Relaxed structures from a DFT study of these cases:
- tetrakis(dimethylamido)hafnium adsorbed on a full inhibitor layer of (dimethylamino)trimethylsilane (bound by SiMe3(NMe2) → SiC5H14N* + ½ H2; 2.0 per nm²) on bare Rh(111)
- the reaction Hf(NMe2)4 → C8H23HfN4* + H* (by C-H scission; Hf(NMe2)4 = tetrakis(dimethylamido)hafnium) at a full inhibitor layer of (dimethylamino)trimethylsilane (bound by SiMe3(NMe2) → SiC5H14N* + ½ H2; 2.0 per nm²) on bare Rh(111)
- the reaction [C5H14NSi]* + Hf(NMe2)4 → NMe2* + [C5H14NSi]Hf(NMe2)3* (Hf(NMe2)4 = tetrakis(dimethylamido)hafnium) at a full inhibitor layer of (dimethylamino)trimethylsilane (bound by SiMe3(NMe2) → SiC5H14N* + ½ H2; 2.0 per nm²) on bare Rh(111)
- the reaction Hf(NMe2)4 → Hf(NMe2)3* + NMe2* (Hf(NMe2)4 = tetrakis(dimethylamido)hafnium) at a full inhibitor layer of (dimethylamino)trimethylsilane (bound by SiMe3(NMe2) → SiC5H14N* + ½ H2; 2.0 per nm²) on bare Rh(111)
- tetrakis(dimethylamido)hafnium adsorbed on a full inhibitor layer of (dimethylamino)trimethylsilane (bound by SiMe3(NMe2) → SiC5H14N* + ½ H2; 2.0 per nm²), less one molecule per cell, on bare Rh(111)
- the reaction Hf(NMe2)4 → C8H23HfN4* + H* (by C-H scission; Hf(NMe2)4 = tetrakis(dimethylamido)hafnium) at a full inhibitor layer of (dimethylamino)trimethylsilane (bound by SiMe3(NMe2) → SiC5H14N* + ½ H2; 2.0 per nm²), less one molecule per cell, on bare Rh(111)

They can include metastable forms and reference structures, such as a clean host or a free molecule. Learned potentials proposed many of the starting structures, and made any amorphous part.

A slab (C18H52HfN6Rh64Si2, net moment 3.5 μB), relaxed in r2SCAN+rVV10 with the first 32 atoms held:
143
Lattice="10.7142 0 0 -5.3571 9.2788 0 0 0 27.5" pbc="T T F"
Rh 0 1.546 6
Rh 2.679 1.546 6
Rh 5.357 1.546 6
Rh 8.036 1.546 6
Rh -1.339 3.866 6
Rh 1.339 3.866 6
Rh 4.018 3.866 6
Rh 6.696 3.866 6
Rh -2.679 6.186 6
Rh 0 6.186 6
Rh 2.679 6.186 6
Rh 5.357 6.186 6
Rh -4.018 8.506 6
Rh -1.339 8.506 6
Rh 1.339 8.506 6
Rh 4.018 8.506 6
Rh 1.339 0.773 8.187
Rh 4.018 0.773 8.187
Rh 6.696 0.773 8.187
Rh 9.375 0.773 8.187
Rh 0 3.093 8.187
Rh 2.679 3.093 8.187
Rh 5.357 3.093 8.187
Rh 8.036 3.093 8.187
Rh -1.339 5.413 8.187
Rh 1.339 5.413 8.187
Rh 4.018 5.413 8.187
Rh 6.696 5.413 8.187
Rh -2.679 7.732 8.187
Rh 0 7.732 8.187
Rh 2.679 7.732 8.187
Rh 5.357 7.732 8.187
Rh 2.679 0.005 10.332
Rh 8.022 0.005 10.348
Rh 1.329 2.323 10.345
Rh 6.695 2.313 10.341
Rh 2.668 4.642 10.343
Rh 5.357 4.639 10.333
Rh -1.338 6.967 10.331
Rh 4.011 6.969 10.337
Rh 6.691 6.963 10.341
Rh -0.009 0.017 10.351
Rh 5.359 0.005 10.379
Rh -1.341 2.324 10.378
Rh 4.018 2.314 10.354
Rh -2.672 4.627 10.36
Rh -0.017 4.635 10.36
Rh 1.329 6.982 10.369
Rh 2.667 1.556 12.481
Rh 8.021 1.558 12.461
Rh 1.34 3.883 12.492
Rh 4.002 3.893 12.487
Rh 6.678 3.883 12.476
Rh -2.698 6.196 12.483
Rh -0.012 6.188 12.475
Rh 2.677 6.188 12.495
Rh 5.346 6.185 12.504
Rh -4.026 8.491 12.485
Rh -1.362 8.501 12.49
Rh 4.018 8.489 12.474
Rh 0.009 1.543 12.601
Rh 5.337 1.57 12.596
Rh -1.353 3.865 12.68
Rh 1.324 8.505 12.68
C 0.352 1.397 14.65
C 5.062 1.841 14.638
H 8.345 0.87 14.683
H 1.435 1.266 14.818
H 3.991 2.014 14.836
H -0.501 5.764 14.806
H 3.605 8.5 14.77
N -1.466 3.91 14.901
H 7.163 4.097 14.866
H 1.774 4.433 14.885
H -1.676 8.09 14.856
N 1.522 8.628 14.908
H -0.122 0.489 15.027
H 5.581 2.745 14.959
H -2.254 5.856 15.016
H 2.293 6.674 15.032
H 7.73 2.449 15.158
H 5.211 5.03 15.239
H 6.449 7.162 15.201
C 2.848 9.188 15.18
C -1.35 5.314 15.317
C 7.921 3.491 15.379
H 0.587 6.829 15.477
C 1.554 7.301 15.544
Si 5.515 0.346 15.607
Si -0.1 2.907 15.604
C 1.403 3.991 15.821
C -1.356 8.559 15.799
H 5.076 7.83 16.089
H -2.167 9.232 16.096
H 2.206 3.353 16.206
C 6.041 7.32 16.217
H 8.386 0.011 16.26
C 4.953 5.189 16.302
H 3.929 5.595 16.303
H -1.241 5.407 16.409
H 7.817 3.667 16.46
H 1.243 4.794 16.545
H 1.837 7.385 16.605
H -1.28 7.783 16.563
H -4.001 8.007 16.743
H 4.933 4.214 16.798
N 5.884 6.083 16.952
C 6.077 0.836 17.337
H 6.865 1.593 17.329
C -0.645 2.441 17.346
H 9.209 1.77 17.37
H 5.217 1.283 17.844
H 0.188 1.919 17.829
H -0.884 3.311 17.964
H 1.056 9.274 17.953
H 3.871 7.651 18.072
H -0.428 6.785 18.378
H -1.264 5.295 18.829
H -1.607 8.969 18.759
Hf 6.533 6.083 18.873
C -1.123 6.344 19.113
C 3.921 7.857 19.143
N -2.388 7.042 19.16
H 3.891 8.951 19.28
H 4.863 2.754 19.422
H 4.289 4.426 19.508
C -2.213 8.437 19.507
H 3.007 7.452 19.609
H -3.181 8.938 19.574
H 7.332 2.325 19.722
N 6.38 4.215 19.681
N 5.115 7.277 19.707
C 5.031 3.726 19.908
H 8.379 3.707 20.081
H -0.608 6.353 20.087
C 7.37 3.308 20.215
H -1.703 8.553 20.476
H 4.819 3.598 20.981
C 5.22 7.509 21.134
H 7.224 3.136 21.292
H 5.268 8.583 21.37
H 6.13 7.049 21.538
H 4.366 7.088 21.686

A slab (C18H52HfN6Rh64Si2, net moment 3.5 μB), relaxed in r2SCAN+rVV10 with the first 32 atoms held:
143
Lattice="10.7142 0 0 -5.3571 9.2788 0 0 0 27.5" pbc="T T F"
Rh 0 1.546 6
Rh 2.679 1.546 6
Rh 5.357 1.546 6
Rh 8.036 1.546 6
Rh -1.339 3.866 6
Rh 1.339 3.866 6
Rh 4.018 3.866 6
Rh 6.696 3.866 6
Rh -2.679 6.186 6
Rh 0 6.186 6
Rh 2.679 6.186 6
Rh 5.357 6.186 6
Rh -4.018 8.506 6
Rh -1.339 8.506 6
Rh 1.339 8.506 6
Rh 4.018 8.506 6
Rh 1.339 0.773 8.187
Rh 4.018 0.773 8.187
Rh 6.696 0.773 8.187
Rh 9.375 0.773 8.187
Rh 0 3.093 8.187
Rh 2.679 3.093 8.187
Rh 5.357 3.093 8.187
Rh 8.036 3.093 8.187
Rh -1.339 5.413 8.187
Rh 1.339 5.413 8.187
Rh 4.018 5.413 8.187
Rh 6.696 5.413 8.187
Rh -2.679 7.732 8.187
Rh 0 7.732 8.187
Rh 2.679 7.732 8.187
Rh 5.357 7.732 8.187
Rh 2.68 0.005 10.331
Rh 8.023 0.004 10.349
Rh 1.329 2.322 10.346
Rh 6.696 2.313 10.338
Rh 2.667 4.64 10.343
Rh 5.357 4.638 10.334
Rh -1.338 6.965 10.332
Rh 4.011 6.968 10.337
Rh 6.692 6.964 10.34
Rh -0.009 0.016 10.35
Rh 5.361 0.004 10.378
Rh -1.341 2.323 10.377
Rh 4.018 2.314 10.353
Rh -0.019 4.634 10.362
Rh 8.042 4.626 10.359
Rh 1.329 6.979 10.368
Rh 2.666 1.556 12.479
Rh 8.02 1.555 12.462
Rh 1.339 3.88 12.493
Rh 4.002 3.892 12.491
Rh 6.676 3.882 12.476
Rh -2.697 6.196 12.482
Rh -0.013 6.187 12.476
Rh 2.674 6.186 12.493
Rh 5.347 6.186 12.502
Rh -4.025 8.493 12.483
Rh -1.362 8.5 12.489
Rh 4.019 8.489 12.473
Rh 0.006 1.539 12.605
Rh 5.338 1.567 12.59
Rh -1.355 3.863 12.682
Rh 1.325 8.502 12.681
C 5.037 1.801 14.629
H 8.35 0.851 14.732
C 0.335 1.374 14.655
H 1.42 1.259 14.827
H 3.961 1.956 14.822
H 7.126 4.071 14.846
H -1.651 8.031 14.822
H 3.606 8.483 14.776
N -1.499 3.886 14.901
H 1.747 4.417 14.869
H -0.539 5.742 14.864
N 1.524 8.606 14.912
H -0.124 0.458 15.032
H 5.537 2.711 14.962
H -2.29 5.829 15.028
H 7.691 2.419 15.097
H 6.11 6.096 15.109
H 2.344 6.673 15.07
C 2.85 9.159 15.204
C -1.397 5.282 15.345
C 7.882 3.453 15.352
H 0.606 6.772 15.375
C 1.548 7.271 15.53
Si 5.502 0.311 15.604
Si -0.128 2.887 15.601
H 5.002 7.315 15.712
C 1.371 3.978 15.804
C -1.356 8.498 15.775
C 5.897 6.738 15.986
H -3.985 7.438 16.096
H -2.19 9.145 16.069
H 2.173 3.344 16.199
H 4.875 4.289 16.183
H 3.031 9.229 16.286
H 7.765 3.6 16.435
H -1.314 5.358 16.442
H 1.204 4.785 16.521
H -1.269 7.715 16.53
H 1.741 7.345 16.612
H 3.678 5.454 16.744
C 4.638 4.983 17.003
N 5.686 5.969 17.191
C 6.057 0.826 17.329
H 6.933 1.477 17.302
H 9.17 1.813 17.401
C -0.651 2.439 17.354
H 5.25 1.408 17.786
H 0.167 1.869 17.806
H 4.488 4.393 17.914
H -0.82 3.318 17.982
H 0.919 9.266 17.996
H 3.522 7.695 18.25
H -1.842 9.234 18.394
H -0.553 7.065 18.557
H 7.711 3.933 18.741
H -3.507 9.263 18.994
Hf 6.329 6.399 19.072
N -2.582 7.378 19.098
H 3.702 9.24 19.104
C 3.685 8.146 19.232
C -2.517 8.825 19.157
H -1.35 5.69 19.34
C -1.285 6.782 19.332
H 6.727 2.703 19.534
C 7.262 3.65 19.703
N 4.917 7.654 19.804
H 2.815 7.911 19.865
H -2.151 9.18 20.135
N 6.379 4.693 20.181
H -0.858 7.093 20.299
H 8.089 3.442 20.4
H 10.634 0.061 21.042
C 5.197 8.243 21.099
H 5.057 3.413 21.22
C 5.68 4.306 21.384
H 6.148 7.869 21.499
H 5.024 5.113 21.72
H 4.416 8.007 21.836
H 6.374 4.069 22.204

A slab (C18H52HfN6Rh64Si2, net moment 4.7 μB), relaxed in r2SCAN+rVV10 with the first 32 atoms held:
143
Lattice="10.7142 0 0 -5.3571 9.2788 0 0 0 27.5" pbc="T T F"
Rh 0 1.546 6
Rh 2.679 1.546 6
Rh 5.357 1.546 6
Rh 8.036 1.546 6
Rh -1.339 3.866 6
Rh 1.339 3.866 6
Rh 4.018 3.866 6
Rh 6.696 3.866 6
Rh -2.679 6.186 6
Rh 0 6.186 6
Rh 2.679 6.186 6
Rh 5.357 6.186 6
Rh -4.018 8.506 6
Rh -1.339 8.506 6
Rh 1.339 8.506 6
Rh 4.018 8.506 6
Rh 1.339 0.773 8.187
Rh 4.018 0.773 8.187
Rh 6.696 0.773 8.187
Rh 9.375 0.773 8.187
Rh 0 3.093 8.187
Rh 2.679 3.093 8.187
Rh 5.357 3.093 8.187
Rh 8.036 3.093 8.187
Rh -1.339 5.413 8.187
Rh 1.339 5.413 8.187
Rh 4.018 5.413 8.187
Rh 6.696 5.413 8.187
Rh -2.679 7.732 8.187
Rh 0 7.732 8.187
Rh 2.679 7.732 8.187
Rh 5.357 7.732 8.187
Rh 2.676 0.003 10.325
Rh 10.706 0.012 10.337
Rh 1.324 2.319 10.344
Rh 6.686 2.316 10.341
Rh 2.672 4.639 10.341
Rh 5.36 4.652 10.348
Rh -1.34 6.962 10.321
Rh 4.029 6.957 10.346
Rh 6.68 6.955 10.35
Rh 5.357 0.009 10.371
Rh 4.019 2.324 10.353
Rh 9.369 2.326 10.38
Rh -0.023 4.629 10.358
Rh 8.033 4.629 10.357
Rh 1.338 6.979 10.358
Rh 2.666 9.277 10.356
Rh 2.662 1.567 12.474
Rh 8.014 1.55 12.462
Rh 1.331 3.876 12.488
Rh 3.986 3.897 12.49
Rh 6.668 3.853 12.474
Rh -2.658 6.2 12.483
Rh -0.016 6.177 12.456
Rh 2.682 6.183 12.476
Rh -4.029 8.517 12.458
Rh -1.365 8.504 12.472
Rh 4.014 8.505 12.461
Rh -0.001 1.533 12.619
Rh 5.317 1.559 12.623
Rh 1.32 8.516 12.644
Rh -1.337 3.867 12.709
Rh 5.335 6.234 12.834
H 6.741 5.382 13.465
H -1.708 7.627 14.543
H 7.688 2.249 14.61
C 0.201 1.269 14.68
C 4.971 1.658 14.688
H 0.45 6.52 14.708
H 3.358 8.808 14.752
H 1.27 1.095 14.883
H 3.917 1.933 14.863
H 7.032 3.858 14.95
H 1.613 4.277 14.916
H 2.197 6.539 14.888
C 5.375 6.803 14.886
H 4.41 7.319 14.906
N 1.298 8.433 14.872
H 10.391 0.367 15.003
N -1.586 3.759 14.95
H 4.35 4.291 15
H 6.198 7.523 14.97
H 5.567 2.473 15.096
C 7.822 3.148 15.216
H -2.449 5.661 15.15
C 1.271 7.016 15.228
C -1.66 8.275 15.436
H -2.534 8.929 15.383
Si 5.223 0.05 15.534
H -0.721 5.594 15.54
C 2.538 8.984 15.451
H 7.814 0.773 15.608
C -1.66 5.069 15.618
Si -0.237 2.763 15.655
C 1.271 3.829 15.859
C 4.343 4.907 15.915
N 5.459 5.836 15.918
H 3.375 5.414 15.959
H 2.078 3.177 16.21
H 7.707 2.906 16.282
H 1.178 6.873 16.317
H -1.779 7.628 16.31
H 2.767 8.504 16.411
H 1.14 4.62 16.601
H -1.914 4.949 16.684
H 4.399 4.209 16.764
H -4.601 9.068 17.232
C 5.622 0.207 17.369
C -0.794 2.334 17.41
H 2.456 0.18 17.486
H 9.238 1.481 17.456
H 6.512 0.802 17.572
H 6.007 2.999 17.612
H 0.423 8.499 17.816
H 4.786 0.67 17.898
H -1.274 3.176 17.917
Hf 5.805 6.212 17.924
H 0.09 2.074 17.995
C -3.782 9.008 17.96
N -3.543 7.639 18.364
H 1.998 6.312 18.472
H 3.14 4.965 18.564
C 6.199 3.147 18.675
N 4.029 6.873 18.717
H 1.306 0.361 18.821
H -1.498 7.89 18.82
H 2.837 8.622 18.825
H 7.133 2.616 18.921
N 6.272 4.549 18.991
C 2.927 5.964 18.954
H 4.563 8.871 19.118
H 5.391 2.646 19.232
C -2.427 7.534 19.282
C 3.738 8.176 19.276
H -2.271 6.497 19.584
H 2.709 5.863 20.029
H -2.588 8.135 20.19
C 6.43 4.765 20.419
H 3.551 8.119 20.361
H 6.383 5.831 20.664
H 7.396 4.384 20.784
H 5.637 4.261 20.991

A slab (C18H52HfN6Rh64Si2, net moment 4.8 μB), relaxed in r2SCAN+rVV10 with the first 32 atoms held:
143
Lattice="10.7142 0 0 -5.3571 9.2788 0 0 0 27.5" pbc="T T F"
Rh 0 1.546 6
Rh 2.679 1.546 6
Rh 5.357 1.546 6
Rh 8.036 1.546 6
Rh -1.339 3.866 6
Rh 1.339 3.866 6
Rh 4.018 3.866 6
Rh 6.696 3.866 6
Rh -2.679 6.186 6
Rh 0 6.186 6
Rh 2.679 6.186 6
Rh 5.357 6.186 6
Rh -4.018 8.506 6
Rh -1.339 8.506 6
Rh 1.339 8.506 6
Rh 4.018 8.506 6
Rh 1.339 0.773 8.187
Rh 4.018 0.773 8.187
Rh 6.696 0.773 8.187
Rh 9.375 0.773 8.187
Rh 0 3.093 8.187
Rh 2.679 3.093 8.187
Rh 5.357 3.093 8.187
Rh 8.036 3.093 8.187
Rh -1.339 5.413 8.187
Rh 1.339 5.413 8.187
Rh 4.018 5.413 8.187
Rh 6.696 5.413 8.187
Rh -2.679 7.732 8.187
Rh 0 7.732 8.187
Rh 2.679 7.732 8.187
Rh 5.357 7.732 8.187
Rh 2.676 0.002 10.325
Rh 10.705 0.01 10.34
Rh 1.324 2.321 10.344
Rh 6.686 2.322 10.344
Rh 2.674 4.642 10.346
Rh -1.342 6.963 10.331
Rh 5.355 0.01 10.365
Rh 4.018 2.326 10.35
Rh 9.371 2.325 10.373
Rh -0.019 4.629 10.358
Rh 8.036 4.63 10.353
Rh 5.36 4.655 10.35
Rh 1.341 6.976 10.352
Rh 4.027 6.957 10.351
Rh 6.674 6.951 10.356
Rh 2.667 9.276 10.352
Rh 8.02 1.549 12.456
Rh 2.661 1.564 12.472
Rh 1.321 3.87 12.49
Rh 4.003 3.872 12.498
Rh 6.686 3.892 12.469
Rh -2.683 6.184 12.48
Rh -0.009 6.176 12.458
Rh 2.661 6.202 12.498
Rh -4.03 8.503 12.459
Rh -1.366 8.504 12.475
Rh 4.022 8.508 12.465
Rh -0.001 1.535 12.619
Rh 5.323 1.569 12.598
Rh 1.319 8.524 12.619
Rh -1.342 3.877 12.698
Rh 5.428 6.206 12.9
H 3.95 5.399 13.522
H -1.751 7.84 14.539
C 4.96 1.771 14.646
H 7.655 2.287 14.615
C 0.184 1.279 14.68
H 0.269 6.66 14.716
H 3.894 2.001 14.815
H 3.367 8.33 14.818
N 1.293 8.482 14.822
H 1.247 1.082 14.893
N -1.588 3.779 14.948
H 7.039 3.931 14.852
H 1.61 4.302 14.942
H 2.012 6.515 14.898
C 5.73 6.788 14.931
H 4.943 7.552 14.908
H 10.354 0.388 15.001
H 5.522 2.618 15.036
H -4.011 7.285 14.971
H 8.137 0.677 15.142
H -2.359 5.727 15.064
C 7.797 3.206 15.187
C 1.137 7.084 15.224
C 2.6 8.907 15.341
Si 5.274 0.183 15.507
H 4.339 4.334 15.497
C -1.619 8.415 15.475
C -1.651 5.094 15.606
H -0.681 5.564 15.624
H -2.49 9.07 15.557
Si -0.243 2.775 15.66
C 1.271 3.839 15.878
H 3.471 5.805 15.941
N 5.59 5.949 16.075
H 2.078 3.179 16.214
C 4.352 5.199 16.171
H 7.632 3.016 16.256
H 1.023 6.982 16.316
H -1.669 7.695 16.294
H 2.686 8.714 16.416
H 1.146 4.619 16.635
H -2.009 4.987 16.643
H 4.213 4.802 17.196
C 5.777 0.412 17.302
H 6.677 1.019 17.395
H 9.168 1.501 17.408
C -0.812 2.311 17.4
H 5.947 3.177 17.669
H 2.943 0.134 17.805
H 2.963 6.888 17.767
H 0.613 8.738 17.802
H 4.984 0.914 17.859
H 0.06 1.959 17.961
H -1.233 3.156 17.954
Hf 6.1 6.293 18.041
H -4.144 9.203 18.1
H -0.893 7.336 18.328
N -3.007 7.475 18.444
C -3.148 8.918 18.452
C 6.245 3.24 18.717
C 3.19 7.354 18.728
H 2.837 8.397 18.687
H 7.129 2.599 18.853
C -1.733 7.037 18.971
N 4.602 7.29 19.021
N 6.511 4.603 19.092
H -1.71 5.948 19.058
H 5.435 2.797 19.32
H 2.337 0.05 19.466
H 2.587 6.845 19.497
H -1.537 7.464 19.968
C 4.876 7.925 20.298
H 4.578 8.985 20.287
C 6.851 4.707 20.498
H 5.941 7.886 20.537
H 7.761 4.133 20.731
H 7.039 5.746 20.781
H 6.047 4.323 21.143
H 4.327 7.44 21.119

A slab (C13H38HfN5Rh64Si, net moment 2.1 μB), relaxed in r2SCAN+rVV10 with the first 32 atoms held:
122
Lattice="10.7142 0 0 -5.3571 9.2788 0 0 0 27.5" pbc="T T F"
Rh 0 1.546 6
Rh 2.679 1.546 6
Rh 5.357 1.546 6
Rh 8.036 1.546 6
Rh -1.339 3.866 6
Rh 1.339 3.866 6
Rh 4.018 3.866 6
Rh 6.696 3.866 6
Rh -2.679 6.186 6
Rh 0 6.186 6
Rh 2.679 6.186 6
Rh 5.357 6.186 6
Rh -4.018 8.506 6
Rh -1.339 8.506 6
Rh 1.339 8.506 6
Rh 4.018 8.506 6
Rh 1.339 0.773 8.187
Rh 4.018 0.773 8.187
Rh 6.696 0.773 8.187
Rh 9.375 0.773 8.187
Rh 0 3.093 8.187
Rh 2.679 3.093 8.187
Rh 5.357 3.093 8.187
Rh 8.036 3.093 8.187
Rh -1.339 5.413 8.187
Rh 1.339 5.413 8.187
Rh 4.018 5.413 8.187
Rh 6.696 5.413 8.187
Rh -2.679 7.732 8.187
Rh 0 7.732 8.187
Rh 2.679 7.732 8.187
Rh 5.357 7.732 8.187
Rh 2.67 0.004 10.341
Rh 5.351 0 10.343
Rh 8.034 0.007 10.337
Rh 4.006 2.317 10.347
Rh 6.697 2.319 10.344
Rh 2.665 4.635 10.342
Rh 5.355 4.638 10.342
Rh -1.345 6.961 10.339
Rh 1.329 6.957 10.339
Rh 4.014 6.966 10.341
Rh 6.692 6.963 10.348
Rh -0.007 0.016 10.357
Rh -1.338 2.331 10.381
Rh 1.322 2.319 10.352
Rh -2.671 4.633 10.363
Rh -0.016 4.63 10.365
Rh 5.342 1.549 12.516
Rh 8.014 1.537 12.48
Rh 2.671 1.55 12.491
Rh 1.341 3.869 12.503
Rh 4.01 3.875 12.498
Rh 6.669 3.877 12.491
Rh -2.698 6.199 12.49
Rh 0.001 6.201 12.486
Rh 2.673 6.185 12.491
Rh 5.341 6.185 12.505
Rh -4.028 8.495 12.499
Rh -1.352 8.506 12.516
Rh 1.33 8.503 12.496
Rh 4.003 8.49 12.498
Rh -0.007 1.532 12.612
Rh -1.352 3.882 12.677
H 5.453 1.342 14.582
C -0.137 1.27 14.671
H 1.732 4.337 14.724
H -1.354 8.444 14.75
H 7.124 3.97 14.808
H 9.679 0.685 14.914
N -1.468 3.939 14.882
H 0.727 0.674 14.996
H 7.852 2.358 15.021
H -0.428 5.782 15.041
H -2.198 5.916 14.998
H 3.421 7.866 14.961
C 7.936 3.411 15.303
H 1.749 7.442 15.331
C -1.359 5.322 15.385
Si -0.165 2.866 15.583
C 5.168 1.47 15.67
H 4.271 2.104 15.677
C 1.433 3.821 15.651
H 2.933 0.108 15.802
C 2.759 7.475 15.759
C -1.514 8.769 15.815
H 2.243 3.127 15.897
H 3.082 6.439 15.95
H 5.989 2.035 16.126
N 4.975 0.209 16.317
H 7.806 3.513 16.39
H 1.387 4.579 16.438
H -1.699 7.868 16.403
H -1.391 5.344 16.485
H 4.879 8.681 16.84
N 2.804 8.286 16.957
C -0.648 2.559 17.379
H 9.197 1.903 17.475
C 4.129 8.288 17.541
Hf 1.064 9.03 17.698
H 4.441 7.268 17.812
H 0.192 2.066 17.878
H -0.853 3.481 17.931
H 5.71 2.898 18.161
H 4.161 8.906 18.441
H 1.865 6.032 18.45
H 0.254 5.327 18.684
N 0.343 7.438 18.729
N 6.784 1.292 18.988
C 6.36 2.673 19.009
H 7.219 3.363 18.968
C 0.924 6.144 18.994
H -1.664 6.89 19.129
H -1.324 8.623 19.23
C -0.908 7.63 19.436
H 5.802 2.91 19.927
C 7.598 0.972 20.146
H 1.128 5.996 20.066
H 8.539 1.543 20.155
H 2.501 9.186 20.159
H -0.786 7.543 20.527
H 7.068 1.187 21.086

A slab (C13H38HfN5Rh64Si, net moment 2.6 μB), relaxed in r2SCAN+rVV10 with the first 32 atoms held:
122
Lattice="10.7142 0 0 -5.3571 9.2788 0 0 0 27.5" pbc="T T F"
Rh 0 1.546 6
Rh 2.679 1.546 6
Rh 5.357 1.546 6
Rh 8.036 1.546 6
Rh -1.339 3.866 6
Rh 1.339 3.866 6
Rh 4.018 3.866 6
Rh 6.696 3.866 6
Rh -2.679 6.186 6
Rh 0 6.186 6
Rh 2.679 6.186 6
Rh 5.357 6.186 6
Rh -4.018 8.506 6
Rh -1.339 8.506 6
Rh 1.339 8.506 6
Rh 4.018 8.506 6
Rh 1.339 0.773 8.187
Rh 4.018 0.773 8.187
Rh 6.696 0.773 8.187
Rh 9.375 0.773 8.187
Rh 0 3.093 8.187
Rh 2.679 3.093 8.187
Rh 5.357 3.093 8.187
Rh 8.036 3.093 8.187
Rh -1.339 5.413 8.187
Rh 1.339 5.413 8.187
Rh 4.018 5.413 8.187
Rh 6.696 5.413 8.187
Rh -2.679 7.732 8.187
Rh 0 7.732 8.187
Rh 2.679 7.732 8.187
Rh 5.357 7.732 8.187
Rh -0.005 0.011 10.343
Rh 2.671 0.001 10.346
Rh 5.349 0.002 10.343
Rh 8.031 0 10.335
Rh 1.325 2.317 10.347
Rh 4.01 2.318 10.34
Rh 2.665 4.637 10.339
Rh 5.357 4.639 10.339
Rh -1.344 6.959 10.341
Rh 1.331 6.962 10.347
Rh 6.693 6.96 10.343
Rh -1.338 2.332 10.358
Rh 6.708 2.315 10.359
Rh -2.669 4.635 10.369
Rh -0.017 4.633 10.362
Rh 4.012 6.974 10.357
Rh 2.664 1.546 12.498
Rh 5.33 1.556 12.492
Rh 7.994 1.557 12.508
Rh 1.348 3.864 12.486
Rh 4.007 3.866 12.502
Rh 6.661 3.877 12.494
Rh -2.697 6.202 12.494
Rh -0.004 6.193 12.486
Rh 2.673 6.173 12.5
Rh 5.345 6.178 12.502
Rh -4.009 8.493 12.503
Rh -1.356 8.511 12.519
Rh 1.313 8.49 12.51
Rh 4.025 8.465 12.507
Rh -0.022 1.546 12.555
Rh -1.342 3.902 12.67
C 9.459 1.035 14.2
H 8.334 1.253 14.334
H 9.57 0.004 14.604
H 1.07 8.66 14.592
H 1.765 2.886 14.915
N -1.321 3.895 14.901
H 7.617 5.032 14.999
H -0.923 5.963 15.038
H -1.434 8.229 14.957
H 7.361 3.282 15.079
H 0.525 4.939 15.072
H 2.623 6.555 15.195
Si -0.629 2.292 15.433
C 8.014 4.096 15.405
C -0.507 5.022 15.414
H 6.171 0.84 15.578
H 3.108 4.913 15.636
C 1.204 2.42 15.733
C 1.035 9.041 15.653
H 1.598 1.404 15.844
H 4.209 6.265 15.929
H 3.811 0.332 16.05
C 3.149 5.965 15.957
C -1.279 8.543 16.015
H 2.056 8.926 16.05
N 0.077 8.32 16.437
H 8.008 4.152 16.502
H -0.532 5.052 16.514
H -1.977 7.976 16.635
H 1.403 2.969 16.66
H 8.253 1.714 17.061
C 9.337 1.837 17.092
N 2.559 6.159 17.264
H 9.76 0.875 17.4
H -1.137 2.562 17.874
Hf 1.074 7.37 17.93
H 3.179 4.295 18.063
C 3.224 5.372 18.285
H 4.286 5.643 18.39
H 5.574 0.881 18.716
H 0.404 4.338 18.722
N -0.277 6.299 19.018
H -1.325 4.468 19.096
N 1.816 8.857 19.128
H 7.077 1.692 19.182
C -0.331 4.889 19.316
H 2.752 5.519 19.266
C 6.448 0.808 19.371
H -2.276 6.723 19.572
H -1.188 8.116 19.57
H 9.038 0.363 19.74
H 3.578 7.876 19.724
C -1.248 7.046 19.794
C 3.013 8.788 19.935
H 6.096 0.881 20.412
H -0.127 4.682 20.379
H -1.09 6.928 20.877
H 2.785 8.799 21.013
